compound  space group  case  method  result
Ti₇W₅  Cmmm, No. 65  (001)-plane biaxial strain: -1.5%  EAM (force field)  energy relative to the unstrained cell 5.558 meV/atom; mean in-plane stress, positive in tension -3.537 GPa
MnFe₄Al₃  P4/mmm, No. 123  uniaxial strain ∥ [001]: +1%  PET-OMat-S (machine-learned potential)  energy relative to the unstrained cell 0.495 meV/atom; uniaxial stress, positive in tension 1.409 GPa
vacancy-ordered double perovskite cesium tellurium bromide  -  uniaxial strain ∥ [001]: +1.5%, transverse dimensions constant  DFT (r2SCAN)  energy relative to the unstrained cell 0.342 meV/atom; uniaxial stress, positive in tension 0.256 GPa
ordered Ta₀.₅Nb₀.₅I₃Br  C2, No. 5  uniaxial strain ∥ [010]: -0.75%  rVV10  energy relative to the unstrained cell 0.389 meV/atom; uniaxial stress, positive in tension -0.486 GPa
CuCo5  Cmmm  +2.25% biaxial strain in the (100) plane, other dimensions held  MACE-MPA-0 (machine-learned potential)  energy relative to the unstrained cell 13.20 meV/atom; mean in-plane stress, positive in tension 7.975 GPa
Mg₂ZnAs₂  Ibam, No. 72  uniaxial strain ∥ [001]: +3%  DFT (r2SCAN)  energy relative to the unstrained cell 2.116 meV/atom; uniaxial stress, positive in tension 1.085 GPa
rutile-type ruthenium dioxide  -  (001)-plane biaxial strain: -1%  GFN1-xTB (tight binding)  energy relative to the unstrained cell 1.414 meV/atom; mean in-plane stress, positive in tension -3.056 GPa
BiInSb2Te6  Imm2  +2.4% shear strain between [001] and [010]  PET-OMat-S (machine-learned potential)  energy relative to the unstrained cell -0.116 meV/atom; shear stress 0.004 GPa